Simulation summary

An O atom (bonded to 4 Zn; 3.16 Å from the defect) at an O vacancy holding two H (charge +2; as one H on metal and a hydroxyl; the missing O was bonded to 1 Ga and 3 Zn; nearest metals Ga at 1.8 Å, Zn at 1.9 Å, Zn at 2.5 Å, Ga at 3.2 Å and Zn at 3.2 Å) in amorphous oxide of Ga and Zn in the atomic ratio 1:5 was studied in DFT-r2SCAN (remark: not checked against measurements; a learned potential made the glass; without the cell's charged background, about 0.2 eV higher per unit of positive charge; with the core hole its sign may differ), where its O 1s binding energy shift in the initial-state approximation, relative to the O mean in the pristine film equals 0.16 eV and its ΔE_B(O 1s, initial state) with respect to the same site in the defect-free cell equals 0.28 eV. An O atom (bonded to 2 In, 1 Ga and 1 Zn; 2.38 Å from the defect) at an O vacancy with one H 2.8 Å away (charge -1; as H on metal; the missing O was bonded to 3 In; the metals nearest to the vacant site are In at 1.6 Å, In at 1.8 Å, In at 2.3 Å, In at 3.2 Å and Ga at 3.6 Å) in amorphous In-Ga-Zn oxide (In:Ga:Zn = 3:1:1) was studied in DFT-r2SCAN (remark: not checked against measurements; a learned potential made the glass; it may ionize in a larger cell; metals trap two of the electrons, and in HSE06 such forms are almost never as stable as charge +1; without the cell's charged background, about 0.2 eV higher per unit of positive charge; with the core hole its sign may differ), where its O 1s binding energy shift in the initial-state approximation, relative to the O mean in the pristine film equals 0.32 eV and its ΔE_B(O 1s, initial state) with respect to the same site in the defect-free cell equals -0.09 eV. An O atom (bonded to 3 In; 3.71 Å from the defect) at an O vacancy (charge 0; the missing O was bonded to 2 In, 1 Ga and 1 Zn; nearest metals Zn at 1.5 Å, Ga at 1.7 Å, In at 2.2 Å, In at 2.7 Å and In at 3.2 Å) in amorphous In-Ga-Zn oxide (In:Ga:Zn = 3:2:1) was studied in DFT-r2SCAN (remark: not checked against measurements; a learned potential made the glass; with the core hole its sign may differ), where its O 1s binding energy shift in the initial-state approximation, relative to the O mean in the pristine film equals 0.05 eV and its ΔE_B(O 1s, initial state) with respect to the same site in the defect-free cell equals 0.10 eV. Within DFT-r2SCAN, an O atom (bonded to 2 Ga and 1 Zn; 2.85 Å from the defect) at an O vacancy holding one H (charge -1; as H on metal; the missing O was bonded to 1 In and 2 Ga; nearest metals In at 1.7 Å, Ga at 1.9 Å, Ga at 1.9 Å, Ga at 3.2 Å and Ga at 3.6 Å) in amorphous 1:4:1 indium-gallium-zinc oxide (remark: not checked against measurements; a learned potential made the glass; metals trap two of the electrons, and in HSE06 such forms are almost never as stable as charge +1; without the cell's charged background, about 0.2 eV higher per unit of positive charge; with the core hole its sign may differ) is found to have an O 1s binding energy shift in the initial-state approximation, relative to the O mean in the pristine film of -0.58 eV and a ΔE_B(O 1s, initial state) with respect to the same site in the defect-free cell of 0.02 eV. Within DFT-r2SCAN, an O atom (bonded to 3 Ga; 3.61 Å from the defect) at interstitial H (charge -1; as a hydroxyl; nearest metals Ga at 2.3 Å, Ga at 2.6 Å, In at 2.7 Å, Ga at 2.8 Å and Ga at 3.1 Å) in amorphous oxide of In and Ga in the atomic ratio 1:5 (remark: not checked against measurements; a learned potential made the glass; metals trap two of the electrons, and in HSE06 such forms are almost never as stable as charge +1; without the cell's charged background, about 0.2 eV higher per unit of positive charge; with the core hole its sign may differ) is found to have an O 1s binding energy shift in the initial-state approximation, relative to the O mean in the pristine film of 0.24 eV and a ΔE_B(O 1s, initial state) with respect to the same site in the defect-free cell of -0.20 eV. An O atom (bonded to 1 In, 1 Ga and 1 Zn; 2.86 Å from the defect) at an O vacancy with one H 2.4 Å away (charge -1; as H on metal; the missing O was bonded to 3 In and 1 Ga; the metals nearest to the vacant site are Ga at 1.4 Å, In at 1.9 Å, In at 2.1 Å, In at 2.5 Å and Ga at 3.4 Å) in amorphous InGaZnO4 was studied in DFT-r2SCAN (remark: not checked against measurements; a learned potential made the glass; it may ionize in a larger cell; metals trap two of the electrons, and in HSE06 such forms are almost never as stable as charge +1; without the cell's charged background, about 0.2 eV higher per unit of positive charge; with the core hole its sign may differ), where its O 1s binding energy shift in the initial-state approximation, relative to the O mean in the pristine film equals -0.42 eV and its ΔE_B(O 1s, initial state) with respect to the same site in the defect-free cell equals -0.09 eV. Within DFT-r2SCAN, an O atom (bonded to 2 Ga and 1 Zn; 3.93 Å from the defect) at interstitial H (charge -1; as a hydroxyl; nearest metals Ga at 2.2 Å, Ga at 2.2 Å, Zn at 2.4 Å, Ga at 2.9 Å and Ga at 3.1 Å) in amorphous oxide of Ga and Zn in the atomic ratio 2:1 (remark: not checked against measurements; a learned potential made the glass; metals trap two of the electrons; without the cell's charged background, about 0.2 eV higher per unit of positive charge; with the core hole its sign may differ) is found to have an O 1s binding energy shift in the initial-state approximation, relative to the O mean in the pristine film of 0.05 eV and a ΔE_B(O 1s, initial state) with respect to the same site in the defect-free cell of 0.16 eV. An O atom (bonded to 1 In and 3 Zn; 3.56 Å from the defect) (the lower in shift of 2 such) at interstitial H (charge -1; as a hydroxyl; nearest metals Zn at 2.3 Å, Zn at 2.6 Å, In at 2.7 Å, In at 2.9 Å and In at 2.9 Å) in amorphous 5:1:6 indium-gallium-zinc oxide was studied in DFT-r2SCAN (remark: not checked against measurements; a learned potential made the glass; it may ionize in a larger cell; metals trap two of the electrons, and in HSE06 such forms are almost never as stable as charge +1; includes a lasting rearrangement of the glass; without the cell's charged background, about 0.2 eV higher per unit of positive charge; with the core hole its sign may differ), where its O 1s binding energy shift in the initial-state approximation, relative to the O mean in the pristine film equals -0.16 eV and its ΔE_B(O 1s, initial state) with respect to the same site in the defect-free cell equals -0.08 eV. Within DFT-r2SCAN, an O atom (bonded to 1 In and 2 Ga; 2.96 Å from the defect) at interstitial H (charge +1; as a hydroxyl; nearest metals In at 2.4 Å, Ga at 2.4 Å, Ga at 2.5 Å, In at 2.6 Å and In at 3.8 Å) in amorphous In-Ga oxide (In:Ga = 1:1) (remark: not checked against measurements; a learned potential made the glass; without the cell's charged background, about 0.2 eV higher per unit of positive charge; with the core hole its sign may differ) is found to have an O 1s binding energy shift in the initial-state approximation, relative to the O mean in the pristine film of 0.73 eV and a ΔE_B(O 1s, initial state) with respect to the same site in the defect-free cell of 0.24 eV. Within DFT-r2SCAN, an O atom (neighbours In at 2.14 Å (which has 5 O), In at 2.15 Å (4 O), In at 2.16 Å (4 O); 1.53 Å from the defect) at an O vacancy (charge +2; the missing O was bonded to 4 In; nearest metals In at 1.7 Å, In at 2.5 Å, In at 2.7 Å, In at 2.7 Å and Zn at 3.5 Å) in amorphous oxide of In and Zn in the atomic ratio 1:1 (remark: not checked against measurements; a learned potential made the glass; the structure isn't a minimum in HSE06; without the cell's charged background, about 0.2 eV higher per unit of positive charge; with the core hole its sign may differ) is found to have an O 1s binding energy shift in the initial-state approximation, relative to the O mean in the pristine film of 0.79 eV and a ΔE_B(O 1s, initial state) with respect to the same site in the defect-free cell of 0.92 eV. An O atom (bonded to 4 Zn; 3.05 Å from the defect) at an O vacancy (charge 0; the missing O was bonded to 4 Zn; nearest metals Zn at 1.4 Å, Zn at 1.4 Å, Zn at 1.7 Å, Zn at 3.1 Å and Zn at 3.4 Å) in amorphous oxide of Ga and Zn in the atomic ratio 1:2 was studied in DFT-r2SCAN (remark: not checked against measurements; a learned potential made the glass; with the core hole its sign may differ), where its O 1s binding energy shift in the initial-state approximation, relative to the O mean in the pristine film equals 0.42 eV and its ΔE_B(O 1s, initial state) with respect to the same site in the defect-free cell equals -0.40 eV. An O atom (bonded to 4 In; 2.93 Å from the defect) at interstitial H (charge -1; as H on metal; nearest metals Zn at 1.8 Å, In at 2.0 Å, In at 3.3 Å, In at 3.3 Å and In at 3.4 Å) in amorphous In-Zn oxide (In:Zn = 5:1) was studied in DFT-r2SCAN (remark: not checked against measurements; a learned potential made the glass; usually not the lowest form at this charge; without the cell's charged background, about 0.2 eV higher per unit of positive charge; with the core hole its sign may differ), where its O 1s binding energy shift in the initial-state approximation, relative to the O mean in the pristine film equals 0.16 eV and its ΔE_B(O 1s, initial state) with respect to the same site in the defect-free cell equals -0.02 eV. An O atom (bonded to 2 In and 2 Zn; 3.08 Å from the defect) at interstitial H (charge +1; as a hydroxyl; nearest metals Zn at 2.3 Å, Zn at 2.5 Å, Zn at 2.5 Å, In at 2.6 Å and Zn at 2.7 Å) in amorphous oxide of In and Zn in the atomic ratio 1:2 was studied in DFT-r2SCAN (remark: not checked against measurements; a learned potential made the glass; without the cell's charged background, about 0.2 eV higher per unit of positive charge; with the core hole its sign may differ), where its O 1s binding energy shift in the initial-state approximation, relative to the O mean in the pristine film equals -0.60 eV and its ΔE_B(O 1s, initial state) with respect to the same site in the defect-free cell equals 0.00 eV. An O atom (bonded to 3 Ga; 3.14 Å from the defect) at interstitial H (charge +1; as a hydroxyl; nearest metals Ga at 2.3 Å, Ga at 2.8 Å, Ga at 2.9 Å, Zn at 2.9 Å and Ga at 3.1 Å) in amorphous oxide of Ga and Zn in the atomic ratio 5:1 was studied in DFT-r2SCAN (remark: not checked against measurements; a learned potential made the glass; without the cell's charged background, about 0.2 eV higher per unit of positive charge; with the core hole its sign may differ), where its O 1s binding energy shift in the initial-state approximation, relative to the O mean in the pristine film equals 0.12 eV and its ΔE_B(O 1s, initial state) with respect to the same site in the defect-free cell equals 0.00 eV. Within DFT-r2SCAN, an O atom (bonded to 1 In and 3 Zn; 3.14 Å from the defect) at an O vacancy with one H 3.2 Å away (charge -1; as H on metal; the missing O was bonded to 4 Zn; the metals nearest to the vacant site are Zn at 1.5 Å, Zn at 1.6 Å, Zn at 2.0 Å, Zn at 2.7 Å and Zn at 3.2 Å) in amorphous In-Zn oxide (In:Zn = 1:3) (remark: not checked against measurements; a learned potential made the glass; it may ionize in a larger cell; metals trap two of the electrons, and in HSE06 such forms are almost never as stable as charge +1; without the cell's charged background, about 0.2 eV higher per unit of positive charge; with the core hole its sign may differ) is found to have an O 1s binding energy shift in the initial-state approximation, relative to the O mean in the pristine film of -0.38 eV and a ΔE_B(O 1s, initial state) with respect to the same site in the defect-free cell of -0.23 eV. Within DFT-r2SCAN, an O atom (bonded to 3 Ga; 3.26 Å from the defect) at interstitial H (charge +1; as a hydroxyl; nearest metals Ga at 2.4 Å, Ga at 2.5 Å, Ga at 3.0 Å, Ga at 3.1 Å and Ga at 3.2 Å) in amorphous Ga2O3 (a-Ga2O3) (remark: not checked against measurements; a learned potential made the glass; without the cell's charged background, about 0.2 eV higher per unit of positive charge; with the core hole its sign may differ) is found to have an O 1s binding energy shift in the initial-state approximation, relative to the O mean in the pristine film of 0.24 eV and a ΔE_B(O 1s, initial state) with respect to the same site in the defect-free cell of 0.06 eV. An O atom (of a hydroxyl; neighbours Zn at 2.01 Å (which has 5 O), Zn at 2.15 Å (5 O), In at 2.19 Å (6 O); H at 0.965 Å; 0.96 Å from the defect) at interstitial H (charge -1; as a hydroxyl; nearest metals Zn at 2.4 Å, In at 2.5 Å, Zn at 2.8 Å, Zn at 2.8 Å and Zn at 2.9 Å) in amorphous oxide of In and Zn in the atomic ratio 2:1 was studied in DFT-r2SCAN (remark: not checked against measurements; a learned potential made the glass; it may ionize in a larger cell; metals trap two of the electrons, and in HSE06 such forms are almost never as stable as charge +1; includes a lasting rearrangement of the glass; without the cell's charged background, about 0.2 eV higher per unit of positive charge; with the core hole its sign may differ), where its O 1s binding energy shift in the initial-state approximation, relative to the O mean in the pristine film equals 0.50 eV and its ΔE_B(O 1s, initial state) with respect to the same site in the defect-free cell equals 0.34 eV. An O atom (bonded to 1 In and 2 Ga; 3.68 Å from the defect) at interstitial H (charge +1; as a hydroxyl; nearest metals Zn at 2.5 Å, Ga at 2.7 Å, In at 2.8 Å, Zn at 3.0 Å and Zn at 3.1 Å) in amorphous 1:3:6 indium-gallium-zinc oxide was studied in DFT-r2SCAN (remark: not checked against measurements; a learned potential made the glass; without the cell's charged background, about 0.2 eV higher per unit of positive charge; with the core hole its sign may differ), where its O 1s binding energy shift in the initial-state approximation, relative to the O mean in the pristine film equals 0.45 eV and its ΔE_B(O 1s, initial state) with respect to the same site in the defect-free cell equals 0.08 eV. An O atom (neighbours Ga at 1.85 Å (which has 4 O), In at 2.17 Å (6 O), Ga at 2.21 Å (5 O), In at 2.28 Å (6 O); 3.78 Å from the defect) at an O vacancy holding one H (charge +1; as H on metal; the missing O was bonded to 3 Ga; nearest metals Ga at 1.9 Å, Ga at 2.3 Å, Ga at 2.7 Å, Ga at 2.9 Å and Ga at 2.9 Å) in amorphous oxide of In and Ga in the atomic ratio 1:2 was studied in DFT-r2SCAN (remark: not checked against measurements; a learned potential made the glass; without the cell's charged background, about 0.2 eV higher per unit of positive charge; with the core hole its sign may differ), where its O 1s binding energy shift in the initial-state approximation, relative to the O mean in the pristine film equals 0.13 eV and its ΔE_B(O 1s, initial state) with respect to the same site in the defect-free cell equals 0.44 eV. Within DFT-r2SCAN, an O atom (bonded to 1 In, 2 Ga and 1 Zn; to 2 In, 1 Ga and 1 Zn without the defect; 2.36 Å from the defect) at an O vacancy with one H 3.9 Å away (charge -1; as H on metal; the missing O was bonded to 1 In and 2 Ga; the metals nearest to the vacant site are In at 1.4 Å, Ga at 1.7 Å, Zn at 2.2 Å, Ga at 2.8 Å and Zn at 3.6 Å) in amorphous 1:2:1 indium-gallium-zinc oxide (remark: not checked against measurements; a learned potential made the glass; metals trap two of the electrons, and in HSE06 such forms are almost never as stable as charge +1; without the cell's charged background, about 0.2 eV higher per unit of positive charge; with the core hole its sign may differ) is found to have an O 1s binding energy shift in the initial-state approximation, relative to the O mean in the pristine film of -0.37 eV and a ΔE_B(O 1s, initial state) with respect to the same site in the defect-free cell of -0.29 eV. An O atom (bonded to 3 Ga and 1 Zn; to 2 Ga and 1 Zn without the defect; 2.62 Å from the defect) at interstitial H (charge -1; as H on metal; nearest metals Ga at 1.6 Å, Zn at 2.2 Å, Ga at 2.5 Å, Zn at 2.9 Å and Zn at 3.0 Å) in amorphous Ga-Zn oxide (Ga:Zn = 1:1) was studied in DFT-r2SCAN (remark: not checked against measurements; a learned potential made the glass; usually not the lowest form at this charge; without the cell's charged background, about 0.2 eV higher per unit of positive charge; with the core hole its sign may differ), where its O 1s binding energy shift in the initial-state approximation, relative to the O mean in the pristine film equals 0.43 eV and its ΔE_B(O 1s, initial state) with respect to the same site in the defect-free cell equals 0.28 eV. Within DFT-r2SCAN, an O atom (bonded to 3 In and 1 Zn; 2.68 Å from the defect) at interstitial H (charge +1; as a hydroxyl; nearest metals Ga at 2.5 Å, In at 2.5 Å, Ga at 2.8 Å, Zn at 2.9 Å and In at 2.9 Å) in amorphous 2:1:3 indium-gallium-zinc oxide (remark: not checked against measurements; a learned potential made the glass; without the cell's charged background, about 0.2 eV higher per unit of positive charge; with the core hole its sign may differ) is found to have an O 1s binding energy shift in the initial-state approximation, relative to the O mean in the pristine film of 0.42 eV and a ΔE_B(O 1s, initial state) with respect to the same site in the defect-free cell of 0.34 eV. An O atom (bonded to 4 Zn; 3.27 Å from the defect) at interstitial H (charge -1; as H on metal; nearest metals Zn at 1.7 Å, Zn at 1.8 Å, Zn at 2.2 Å, Zn at 2.7 Å and Zn at 2.7 Å) in amorphous oxide of In and Zn in the atomic ratio 1:5 was studied in DFT-r2SCAN (remark: not checked against measurements; a learned potential made the glass; usually not the lowest form at this charge; without the cell's charged background, about 0.2 eV higher per unit of positive charge; with the core hole its sign may differ), where its O 1s binding energy shift in the initial-state approximation, relative to the O mean in the pristine film equals -0.11 eV and its ΔE_B(O 1s, initial state) with respect to the same site in the defect-free cell equals -0.04 eV. Within DFT-r2SCAN, an O atom (bonded to 3 In; 2.86 Å from the defect) at an O vacancy (charge +2; the missing O was bonded to 2 In and 1 Ga; nearest metals Ga at 2.0 Å, In at 2.2 Å, In at 2.6 Å, In at 3.0 Å and Ga at 3.4 Å) in amorphous oxide of In and Ga in the atomic ratio 2:1 (remark: not checked against measurements; a learned potential made the glass; without the cell's charged background, about 0.2 eV higher per unit of positive charge; with the core hole its sign may differ) is found to have an O 1s binding energy shift in the initial-state approximation, relative to the O mean in the pristine film of -0.05 eV and a ΔE_B(O 1s, initial state) with respect to the same site in the defect-free cell of 0.19 eV.